N-type carriers in antimony(III,V) oxide (Pna2<sub>1</sub>, no. 33) was studied in r2SCAN + SOC, where its maximum power factor per unit relaxation time (PF/τ) at 300 K equals 7.0 ×10¹⁰ W/(m K² s), its maximum power factor per unit relaxation time (PF/τ) at 600 K equals 16 ×10¹⁰ W/(m K² s) and its maximum power factor per unit relaxation time (PF/τ) at 900 K equals 25 ×10¹⁰ W/(m K² s). Within HSE06 + SOC, holes in K<sub>2</sub>BaMo<sub>2</sub>O<sub>8</sub> (R-3m, no. 166) (remark: The holes are so heavy that they may hop rather than move in bands, which the calculation assumes) is found to have a maximum power factor per unit relaxation time (PF/τ) at 300 K of 8.8 ×10¹⁰ W/(m K² s), a maximum power factor per unit relaxation time (PF/τ) at 600 K of 14 ×10¹⁰ W/(m K² s) and a maximum power factor per unit relaxation time (PF/τ) at 900 K of 14 ×10¹⁰ W/(m K² s).